Computed values

crystal & symmetry & theory & remark & result \\
\hline
Mn₄ZrCaSi₄ & P4/mmm, No. 123 & r2SCAN & - & highest magnetic moment on any atom 2.38 μB; net magnetization 0.00 T; Fermi-level spin polarization magnitude 0.00 %; lowest energy among non-FM spin configurations, referenced to FM -20 meV per magnetic atom \\
Ba2LaCu2NbO8 & I4/mcm & PBE0 & - & highest magnetic moment on any atom 0.68 μB; net magnetization 0.00 T; lowest energy among non-FM spin configurations, referenced to FM -136 meV per magnetic atom \\
OsSc₆O₁₂ & R-3, No. 148 & r2SCAN & the magnetic order is undecided & highest magnetic moment on any atom 0.88 μB; net magnetization 0.11 T; lowest energy among non-FM spin configurations, referenced to FM -2 meV per magnetic atom \\
Nb6GaSn & Pm-3 & r²SCAN+rVV10 & the magnetic order is undecided & highest magnetic moment on any atom 0.15 μB; net magnetization 0.13 T; Fermi-level spin polarization magnitude 2 %; lowest energy among non-FM spin configurations, referenced to FM 3 meV per magnetic atom \\
Ir₂Ca₃O₉ & R-3c, No. 167 & r2SCAN & - & highest magnetic moment on any atom 0.91 μB; net magnetization 0.00 T; lowest energy among non-FM spin configurations, referenced to FM -110 meV per magnetic atom \\
Ir₇Ni₆ & R-3m, No. 166 & r2SCAN & - & highest magnetic moment on any atom 0.94 μB; net magnetization 0.00 T; Fermi-level spin polarization magnitude 0.00 % \\
VMo2O6 & P42/mnm & r2SCAN & - & highest magnetic moment on any atom 1.14 μB; net magnetization 0.00 T; Fermi-level spin polarization magnitude 0.00 %; lowest energy among non-FM spin configurations, referenced to FM -21 meV per magnetic atom \\
CaGd2Te4 & C2/m & r2SCAN & - & highest magnetic moment on any atom 7.03 μB; net magnetization 0.00 T; lowest energy among non-FM spin configurations, referenced to FM -1 meV per magnetic atom \\
NiCaSi₂O₆ & C2/c, No. 15 & r²SCAN+U & - & highest magnetic moment on any atom 1.73 μB; net magnetization 0.00 T; lowest energy among non-FM spin configurations, referenced to FM -2 meV per magnetic atom \\
RuGaO₄ & P2₁/c, No. 14 & r2SCAN & - & highest magnetic moment on any atom 1.40 μB; net magnetization 0.00 T; lowest energy among non-FM spin configurations, referenced to FM -153 meV per magnetic atom \\
Nb₃MnS₆ & P6₃22, No. 182 & r2SCAN & - & highest magnetic moment on any atom 4.13 μB; net magnetization 0.27 T; Fermi-level spin polarization magnitude 55 %; lowest energy among non-FM spin configurations, referenced to FM 19 meV per magnetic atom \\
Mn3PdS6 & C2/m & r2SCAN & the magnetic order is undecided & highest magnetic moment on any atom 4.26 μB; net magnetization 0.00 T; lowest energy among non-FM spin configurations, referenced to FM -76 meV per magnetic atom \\
Co₁₂Ca₂P₇ & P-6, No. 174 & r2SCAN & - & highest magnetic moment on any atom 1.36 μB; net magnetization 0.35 T; Fermi-level spin polarization magnitude 45 %; lowest energy among non-FM spin configurations, referenced to FM 22 meV per magnetic atom \\
AlCo₄Fe & P3m1, No. 156 & r2SCAN & - & highest magnetic moment on any atom 2.99 μB; net magnetization 1.66 T; Fermi-level spin polarization magnitude 57 %; lowest energy among non-FM spin configurations, referenced to FM 97 meV per magnetic atom \\
Ag3GeO4 & P-43n & r2SCAN & - & highest magnetic moment on any atom 0.16 μB; net magnetization 0.11 T; Fermi-level spin polarization magnitude 79 %; lowest energy among non-FM spin configurations, referenced to FM 10 meV per magnetic atom \\
MnCu₄Te₄ & I-42m, No. 121 & r²SCAN+U & - & highest magnetic moment on any atom 4.29 μB; net magnetization 0.22 T; Fermi-level spin polarization magnitude 21 %; lowest energy among non-FM spin configurations, referenced to FM 18 meV per magnetic atom \\